Simulation summary

According to r2SCAN, Y2MnCoGe2C (Cm) has a 4d-projected local density of states at the Fermi level per eV per yttrium atom of 0.47, a 3d-projected local density of states at the Fermi level per eV per manganese atom of 0.51, a 3d-projected local density of states at the Fermi level per eV per cobalt atom of 0.77, a 4s-projected local density of states at the Fermi level per eV per germanium atom of 0.012, a 4p-projected local density of states at the Fermi level per eV per germanium atom of 0.24 and a 2p-projected local density of states at the Fermi level per eV per carbon atom of 0.15.
At the r2SCAN+rVV10 level, InMo3Se3 (P63/m) shows a 5s-projected local density of states at the Fermi level per eV per indium atom of 0.00, a 5p-projected local density of states at the Fermi level per eV per indium atom of 0.005, a 4d-projected local density of states at the Fermi level per eV per molybdenum atom of 0.029 and a 4p-projected local density of states at the Fermi level per eV per selenium atom of 0.004.
At the r2SCAN level, Eu6CrSi2S14 (P3) shows a 5d-projected local density of states at the Fermi level per eV per europium atom of 0.081, a 4f-projected local density of states at the Fermi level per eV per europium atom of 2.34, a 3d-projected local density of states at the Fermi level per eV per chromium atom of 0.58, a 3p-projected local density of states at the Fermi level per eV per silicon atom of 0.009 and a 3p-projected local density of states at the Fermi level per eV per sulfur atom of 0.31.
At the r2SCAN level, HfZr5Rh6 (C2/m) shows a 5d-projected local density of states at the Fermi level per eV per hafnium atom of 0.36, a 4d-projected local density of states at the Fermi level per eV per zirconium atom of 0.46 and a 4d-projected local density of states at the Fermi level per eV per rhodium atom of 0.20.